Calculated properties

[CCSD(T)//PBE0-D3(BJ)] gas-phase reaction CH3CH(CH3)NCHCH3 → CH3CHCH3 + CH3CHN (remark: not checked against measurements): reaction enthalpy at 298 K = 314.2 kJ mol⁻¹
[r²SCAN-D4//PBE0-D3(BJ)] gas-phase reaction Mo(NtBu)2(NMe2)2 + NH3 → Mo(NtBu)2(NH2)(NMe2) + HNMe2 (remark: not checked against measurements): reaction enthalpy at 298 K = 16.1 kJ mol⁻¹
[PW6B95-D3(BJ)//ωB97X-D3(BJ)] gas-phase reaction Hf(CH3O)3Cp + Si(NH2)4 → Hf(NHSi(NH2)3)(CH3O)3 + CpH, second reactant: a molecular model of an amino group; surface modeled: silicon nitride (remark: not checked against measurements; the new group bends back onto the metal, which a surface may not allow): enthalpy of reaction at 298 K = 36.8 kJ mol⁻¹
[ωB97M-V//ωB97X-D3(BJ)] the gas-phase abstraction Ru(dmbd)(CO)3 + Cl → Ru(CH3C(CH2)C(CH2)CH2)(CO)3 + HCl, dmbd: 2,3-dimethylbutadiene (remark: this method missed its lab check on transition metals' reaction enthalpies): enthalpy of reaction at 298 K = -40.7 kJ mol⁻¹, Gibbs free energy of the products relative to the reactants at 100 °C and 1 bar = -51.4 kJ mol⁻¹, Gibbs free energy of the products relative to the reactants at 200 °C and 1 bar = -54.6 kJ mol⁻¹, Gibbs free energy of the products relative to the reactants at 300 °C and 1 bar = -57.8 kJ mol⁻¹, Gibbs free energy of the products relative to the reactants at 400 °C and 1 bar = -61.1 kJ mol⁻¹